First-principles data

crystal	space group	method	calculated energy gap [eV]
Bi6 O12 W1	R-3, no. 148	r2SCAN	2.7